Calculations on ordered Ca₂PCl₀.₅I₀.₅ [R-3m, rhombohedral] with r²SCAN yield a mean electron mass of 0.48 electron masses.